Calculated properties

crystal & functional & remark & result \\
\hline
glassy Ge$_{30}$S$_{17}$Se$_{53}$ & r²SCAN+rVV10 & a learned potential made the glass & material density 3.809 g/cc; elastic modulus 15.531 GPa; average coordination number 2.600; bond length (mean) 2.340 angstrom; energy of formation ΔE$_{f}$ -0.194 eV per atom \\
melt-quenched amorphous Ni$_{5}$Ti$_{32}$Zr$_{63}$ & r²SCAN & a learned potential made the glass & material density 6.064 g/cc; average coordination number 12.096; bond length (mean) 3.074 angstrom; energy of formation ΔE$_{f}$ 0.090 eV per atom \\
amorphous Hf47Zr40Ti13 oxide & r²SCAN+rVV10 & a learned potential made the glass & material density 7.44 g/cc \\
amorphous Fe78Co12B10 & r²SCAN & a learned potential made the glass & material density 7.62 g/cc \\
melt-quenched amorphous B$_{10}$Mo$_{28}$Ni$_{12}$Zr$_{50}$ & r²SCAN & a learned potential made the glass & material density 7.488 g/cc; average coordination number 12.117; bond length (mean) 2.946 angstrom; energy of formation ΔE$_{f}$ -0.028 eV per atom \\
glassy Al$_{0.64}$Si$_{0.36}$O$_{x}$N$_{y}$ (N/(N+O) = 0.47) & r²SCAN+rVV10 & a learned potential made the glass & material density 3.059 g/cc; elastic modulus 186.336 GPa; mean coordination of the cations 4.284; bond length (mean) 1.807 angstrom; energy of formation ΔE$_{f}$ -2.179 eV per atom \\
melt-quenched amorphous Ca$_{24}$Si$_{12}$Ti$_{58}$W$_{6}$ & r²SCAN & a learned potential made the glass; the alloy has partly unmixed & material density 3.91 g/cc \\
glassy Ge$_{24}$Sb$_{15}$Se$_{42}$Te$_{19}$ & r²SCAN+rVV10 & a learned potential made the glass & material density 4.952 g/cc; elastic modulus 20.554 GPa; average coordination number 2.668; bond length (mean) 2.553 angstrom; energy of formation ΔE$_{f}$ -0.120 eV per atom \\
amorphous Bi35Al19Te46 oxide & r²SCAN+rVV10 & a learned potential made the glass & material density 6.28 g/cc \\
glassy Si$_{0.87}$B$_{0.13}$O$_{x}$N$_{y}$ (N/(N+O) = 0.28) & r²SCAN+rVV10 & a learned potential made the glass & material density 2.400 g/cc; elastic modulus 98.170 GPa; mean coordination of the cations 3.858; bond length (mean) 1.639 angstrom; energy of formation ΔE$_{f}$ -2.281 eV per atom \\
glassy Si$_{0.92}$Ba$_{0.08}$O$_{x}$N$_{y}$ (N/(N+O) = 0.66) & r²SCAN+rVV10 & a learned potential made the glass & material density 3.110 g/cc; elastic modulus 154.000 GPa; mean coordination of the cations 4.332; bond length (mean) 1.900 angstrom; energy of formation ΔE$_{f}$ -1.658 eV per atom \\
melt-quenched amorphous Ni$_{67}$Si$_{33}$ & r²SCAN & a learned potential made the glass & material density 7.33 g/cc \\